Calculated properties

At the r2SCAN+rVV10 level, copper magnesium tin selenide (I-42m, No. 121) shows an average volume per atom of 23.7 A^3/atom.
According to DFT (r2SCAN), the (110) surface of Zr5PdGe2 (Cmcm) has a surface energy per unit area of 1.88 J/m².
At the r2SCAN+rVV10 level, Ra3SnO (Pm-3m) shows a magnetization M of 0.00 μB/atom.
At the DFT (r2SCAN) level, the (01-14) surface of hafnium titanium carbide Hf5TiC6 (P-3m1, No. 164) (remark: on (01−14), N next to Hf, H to C and Hf) shows a r2SCAN activation energy for dissociation of adsorbed NH3 of 0.91 eV and a r2SCAN transition-state energy for NH3 dissociation of -0.04 eV.
As measured, InS (orthorhombic, Pnnm) has a density of 5.2 g/cm³ (298 K). At the r2SCAN+rVV10 level, indium monosulfide (R3m, No. 160) shows a theoretical density of 4.63 g/cm³, a formation energy with respect to competing phases of 14 meV atom⁻¹ and an E_coh per atom of 3.55 eV/atom.
According to r2SCAN0, Ca15CuO16 (C2/m) (remark: the magnetic order is undecided) has a maximum magnetic moment on an individual atom of 0.78 μ_B, a μ0M of 0.00 T and an energy change from FM to the most stable non-FM ordering of 0.0 meV per magnetic atom.
At the DFT (r2SCAN) level, ZnAlNS (Pca21, No. 29) shows a shear modulus of 66 GPa and a Young's modulus of 168 GPa.
At the DFT (r2SCAN) level, Ti3Re2AuHg intermetallic (I4mm, No. 107) shows a magnetization M of 0.00 μB/atom.
According to DFT (r2SCAN), the titanium ruthenium iridium germanide Ti2RuIr2Ge2 (I-42d, No. 122) has an ion-clamped dielectric constant (r²SCAN) of 25.96.
According to DFT (r2SCAN), Sc5Se6S2(001) surface (P21, No. 4) has a H2O adsorption energy ΔE_ads in the molecular state from r2SCAN of -1.23 eV.
According to DFT (r2SCAN), the (101) surface of Ta3Ru8Al5 intermetallic (I4/mmm, No. 139) has an E_vac − EF of 4.22 eV.
According to DFT (r2SCAN), SrHf(BO3)2 (R-3, No. 148) has an electron–phonon contribution to dE_g/dT near 300 K (r2SCAN phonons, no thermal expansion) of -1.059 meV/K.
According to hybrid DFT (HSE06), Cu2ZnSiSe2S2 (C2) has a calculated bandgap of 2.05 eV.
At the DFT (r2SCAN) level, Pt3Pb2 intermetallic (Pnma, No. 62) shows a theoretical density of 16.48 g/cm³, a formation energy with respect to competing phases of 101 meV atom⁻¹, an E_coh per atom of 4.68 eV/atom and a density of states at the Fermi level of 0.35 per eV per atom.
At the r2SCAN+rVV10 level, Cu3SbS3(011) surface (Pnma, No. 62) shows a surface energy per unit area of 0.53 J/m².
According to r2SCAN+rVV10, α-hafnium molybdate(0001) surface has a surface energy per unit area of 0.25 J/m².